Calculated properties

Q: What does HSE06 ΔSCF on r2SCAN+rVV10 geometries give for a C atom (in C6H19GaHfN3O2; bonded to 3 H and N; one of 6 alike) of the adsorbed product of the step Ga-O-H* + Hf(NMe2)4 → Ga-O-Hf(NMe2)3* + HNMe2 (earlier: GaMe3 binds at O-H and loses Me as CH4, then H2O replaces the grafted group's Me with OH, releasing CH4 (twice)) on α-cristobalite SiO$_2$(101) slab with single (Q3) silanols at a coverage of 4.9 nm⁻² (at a coverage of 0.61/nm²) (remark: not checked against measurements; the product may have lower forms)?
A: The C 1s XPS chemical shift vs. C bonded to 3 H and one N in gaseous tetrakis(dimethylamido)hafnium is 0.20 eV.